Calculated properties

AM05 gives Ga1 Hf2 Nb1 O8 (I-4, no. 82) a computed band-gap energy of 3.1 eV.
DFT-PBE predicts that γ-Ge3N4 (Fd-3m) has a computed band-gap energy of 1.9 eV.